DFT results

Compound & Case & Theory & Remark & Segregation energy relative to a substitutional site in bulk W (negative = favorable segregation) [eV] \\
\hline
Mg at the Σ9 (114)[1-10] symmetric tilt grain boundary in bcc W & substituting for W 2.1 Å from the boundary plane, one solute atom per 0.85 nm² & r²SCAN & this method missed its lab check & -0.09 \\